Compound & Symmetry & Functional & Remark & m$_{h}$* (harmonic average over directions) [m₀] \\
\hline
AgAuO$_{4}$Sr$_{2}$ & C2/m, monoclinic & r2SCAN+D4 & doubtful & 1.636 \\
Br$_{2}$HfSe$_{2}$ & C2/m, monoclinic & vdW-DF-C09 & - & 1.167 \\
Ca2AlNbO6 & I4/m & PBEsol & doubtful & 1.884 \\
Sr2ScO3Cl & P4/nmm & MS1 & - & 1.681 \\
Zr2SnSSe5 & P3m1 & GAM & - & 0.301 \\
C$_{3}$SiSn$_{2}$ & Imm2, orthorhombic & HSE06 & - & 0.352 \\
Ra$_{2}$S$_{3}$Sr & Immm, orthorhombic & SOGGA11 & doubtful & 0.839 \\
Al$_{3}$GaIn$_{2}$N$_{6}$ & P3m1, trigonal & SOGGA & - & 0.621 \\